Calculated properties

| compound | space group | case | method | remark | result |
|---|---|---|---|---|---|
| TiRu2Ni2Al3 | Amm2 | Co substituting for Ru, 12.5% Co | optB86b-vdW | - | density of states within about 0.4 eV of the Fermi energy 0.485 states/eV per atom |
| Zn2Pt3La2 | No. 11 | neutral La vacancy (12-fold site), supercell size: 28 atoms | HSE06 hybrid DFT | - | density of states within about 0.4 eV of the Fermi energy 0.351 states/eV per atom |
| Al2Au3NiZr2 | No. 156 | - | GGA-PBEsol | - | density of states within about 0.4 eV of the Fermi energy 0.482 states/eV per atom |
| CoCrGe | No. 63 | - | GGA-PBEsol | - | density of states within about 0.4 eV of the Fermi energy 1.060 states/eV per atom; spin polarisation in the vicinity of the Fermi level 25.94 %; largest on-site spin moment 1.568 μ_B |
| Sr4In2N | I41/amd | Hf substituting for Sr (13-fold site), 1 in 16 | HSE06 hybrid DFT | - | density of states within about 0.4 eV of the Fermi energy 0.261 states/eV per atom |
| YSi2 | No. 70 | - | HSE06 hybrid DFT | - | density of states within about 0.4 eV of the Fermi energy 0.329 states/eV per atom |
| In2IrSr2 | No. 12 | - | HSE12s | - | density of states within about 0.4 eV of the Fermi energy 0.537 states/eV per atom |
| AlRu2BiO6 | No. 146 | neutral Ru vacancy (site 2 of 2), supercell size: 40 atoms | HSE06 hybrid DFT | - | density of states within about 0.4 eV of the Fermi energy 0.080 states/eV per atom; spin polarisation in the vicinity of the Fermi level -98.24 %; total magnetization of the cell 10 μ_B; largest on-site spin moment 1.046 μ_B |
| Cu3PdPt2 | No. 123 | neutral Pd on the Cu site (next to 4 Cu and 8 Pt), supercell size: 54 atoms | HSE06 hybrid DFT | - | density of states within about 0.4 eV of the Fermi energy 0.491 states/eV per atom |
| Ni3RuLa2Si4 | No. 115 | - | BEEF-vdW | - | density of states within about 0.4 eV of the Fermi energy 0.521 states/eV per atom |
| GaRu4Nb3 | No. 166 | neutral Nb on the Ga site, supercell size: 32 atoms | GGA-PBEsol | - | density of states within about 0.4 eV of the Fermi energy 0.821 states/eV per atom |
| CuTlF3 | No. 140 | neutral Tl vacancy, supercell size: 30 atoms | GGA-PBEsol | doubtful: the average over energy may be far from the value at the Fermi level itself, and can even change the other way | density of states within about 0.4 eV of the Fermi energy 0.397 states/eV per atom |
| TaNb2C3 | C2/m | O substituting for C (site 1 of 2), 1 in 18 | r2SCAN meta-GGA | - | density of states within about 0.4 eV of the Fermi energy 0.327 states/eV per atom |
| RuCr3V4 | No. 47 | - | OFR2 | - | density of states within about 0.4 eV of the Fermi energy 0.686 states/eV per atom |
| Al9Ni2Ba | No. 191 | - | r2SCAN meta-GGA | - | density of states within about 0.4 eV of the Fermi energy 0.324 states/eV per atom |
| CuAuMg4 | No. 97 | - | r²SCAN+SOC | - | density of states within about 0.4 eV of the Fermi energy 0.333 states/eV per atom |
| HfSc5N6 | No. 12 | - | HSE06 hybrid DFT | - | density of states within about 0.4 eV of the Fermi energy 0.106 states/eV per atom |
| Pd5AuPt2 | No. 139 | - | r2SCAN meta-GGA | - | density of states within about 0.4 eV of the Fermi energy 1.419 states/eV per atom |
| TiCoPdGa | F-43m | Ir substituting for Co, 1 in 8 | GGA-PBEsol | - | density of states within about 0.4 eV of the Fermi energy 0.834 states/eV per atom; spin polarisation in the vicinity of the Fermi level -6.84 %; total magnetization of the cell 3.888 μ_B; largest on-site spin moment 0.898 μ_B |
| Pd2Te2SeS | No. 4 | - | r2SCAN meta-GGA | - | density of states within about 0.4 eV of the Fermi energy 0.399 states/eV per atom |
| 4H(a)-TaSe2 | - | - | rVV10 | - | density of states within about 0.4 eV of the Fermi energy 0.677 states/eV per atom |
| TiZrSiGe | No. 6 | neutral Zr on the Ti site (7-fold site), supercell size: 32 atoms | DFT-LDA | doubtful: the average over energy may be far from the value at the Fermi level itself, and can even change the other way | density of states within about 0.4 eV of the Fermi energy 0.424 states/eV per atom |
| Zr5Pt3 | P-4m2 | - | GGA-PBEsol | - | density of states within about 0.4 eV of the Fermi energy 0.794 states/eV per atom |
| A15 Mo3Sn | Pm-3n | La substituting for Mo, 4.17% La | SOGGA11 | - | density of states within about 0.4 eV of the Fermi energy 0.597 states/eV per atom |